First-principles data

Ni diffusion along the Σ5 (310)[001] symmetric tilt grain boundary in fcc Ag by DFT-r2SCAN (remark: this method missed its lab check) -> migration barrier of the pair of substitutional Ni and a vacancy on Ag sites (along [001]) 0.61 eV, migration barrier of the pair of substitutional Ni and a vacancy on Ag sites (along [1-30]) 0.69 eV, migration barrier of the Ni interstitial or interstitialcy (along [001]) 0.66 eV, migration barrier of the Ni interstitial or interstitialcy (along [1-30]) 0.99 eV